Simulation summary

Formula; Symmetry; System; Method; Result
orthorhombic O5SnW; Pmc2_1; biaxial ε∥ = +1%, (100) plane; hybrid DFT (HSE06); calculated bandgap energy 3.7 eV
monoclinic AgAlSSe; Cc; biaxial ε∥ = +0.75%, (010) plane; HSE06@PBE; calculated bandgap energy 2.5 eV
monoclinic AlLi2NiO4; C2/m; biaxial ε∥ = -3%, (001) plane; DFT (PBEsol); average volume per atom 8 Å3/atom
marcasite-type As2Ru; Pnnm; biaxial ε∥ = +0.8%, (001) plane; DFT (PBEsol); "largest As–ligand distance in the first coordination shell 2.515 Å; strain perpendicular to the (001) plane -0.423 %"